First-principles data

HfO2 (Pca21), La on Hf's site, charge +2, spin 3/2, about C1 symmetry by HSE06 (remark: a lower, rearranged state exists; the ground state is unsure; the defect's images may have set the spin's place; the electron may be partly the host's own) → net spin on all the Hf atoms -0.10 electrons, net spin on all the La atoms 0.04 electrons, net spin on all the O atoms 3.05 electrons
HfZrO4 (Pc), W substituting for Hf, polar orthorhombic phase, alternating Hf/Zr (001) layers, charge state +1, S = 1/2, approximately C1 symmetry by DD-PBE0 on HSE06 geometries → net spin on all the Hf atoms 0.01 electrons, net spin on all the O atoms 0.21 electrons, net spin on all the W atoms 0.74 electrons, net spin on all the Zr atoms 0.03 electrons